Q: What does MACE-MPA-0 (machine-learned potential) give for LuHfNO2 (space group Pmma)?
A: The volume per atom is 13.4 A^3/atom.